Computed values

crystal	case	method	highest force resisting detachment of SiCl from the surface [eV/Å]	distance risen by the SiCl when the restoring force peaks [Å]	ejection angle from the surface normal as the SiCl clears the surface [°]	lateral center-of-mass kinetic energy of SiCl upon detachment from the surface [eV]	internal kinetic energy of SiCl at the moment of escape [eV]	kinetic energy of the substrate when the SiCl group clears the surface [eV]
(101)-oriented α-cristobalite SiO$_2$ with surface chlorine at an areal density of 4.9 × 10¹⁴ cm⁻²	recoil ejection of SiCl from the surface, single trajectory, recoil energy 39.05 eV, whole SiCl group kicked along the outward surface normal, 3 Si–O bonds to the surface, group's Si atom 1.88 Å below the topmost atom, 1.63 nm² cell, 0 K	r2SCAN molecular dynamics	11.92	0.960	8	0.34	0.19	1.01